Computed values

Crystal, Space group, Case, Method, Remark, Result
Al4PAsSb2, Cm, "(010) surface, 8.3 Å film", HSE06, -, computed band gap 1.57 eV
MgSiO3 post-perovskite, Cmcm, "In_Si, substituted fraction x = 1/12", r2SCAN, -, lattice constant a 2.725 Å; lattice constant b 9.179 Å; lattice constant c 6.728 Å; mean distance from the doped site to its 6 nearest neighbours 2.079 Å; change in volume per atom 3.574 %
As7P5Te12, Cm, -, r²SCAN+D3(BJ), -, density 5.896 g/cm³; mean distance to the nearest neighbour 2.621 Å; lattice constant a 46.60 Å; lattice constant b 3.938 Å; lattice constant c 6.840 Å; β of the conventional cell 97.21 °
PrNi4Cd, F-43m, "Ga substituting for Cd, 1 in 4", PBEsol, -, lattice constant a 6.931 Å; mean distance from the doped site to its 16 nearest neighbours 2.882 Å; change in volume per atom -1.022 %
ordered AlAs0.4Sb0.6, Cm, "Ge_Sb (site 2 of 2), substituted fraction x = 1/9", r2SCAN, -, lattice constant a 7.254 Å; lattice constant b 21.11 Å; lattice constant c 4.186 Å; mean distance from the doped site to its 4 nearest neighbours 2.464 Å; change in volume per atom -1.510 %
Cd3Zn2S2Te3, Imm2, -, Stillinger-Weber (force field), without LO-TO splitting, highest zone-center phonon frequency 405 cm-1
TiAlN2, I-42d, "Zn_Al, substituted fraction x = 1/8", HISS+SOC, "doubtful: the cells may differ in a second way, such as a distortion that only some of them made, so their differences needn't come from the stated change", density of states within about 0.4 eV of the Fermi level 0.186 states/eV per atom
(311)-oriented L12 FePd3 surface, Pm-3m, d_slab = 5.8 Å, PBEsol, -, net magnetic moment 1.07 μB/atom
(001)-oriented Pd8Zn2As surface, Immm, d_slab = 13.2 Å, r2SCAN, -, mean distance to the nearest neighbour 2.539 Å; distance between the film's outermost nuclei 11.36 Å; shortest distance between two atoms 2.397 Å
Fe4ZnGa, C2/m, -, HSE06, -, density of states within about 0.2 eV of the Fermi level 0.291 states/eV per atom; spin polarisation near the Fermi level -20.78 %; largest spin moment on one atom 2.769 μB
CaY2Au2CuIn3, Cm, "Li_Au, substituted fraction x = 1/6", r²SCAN+SOC, -, density of states within about 0.4 eV of the Fermi level 0.457 states/eV per atom
(100)-oriented SrTiIr surface, P4/nmm, d_slab = 10.7 Å, PET-OMAD-S (machine-learned potential), -, surface energy 1.13 J/m2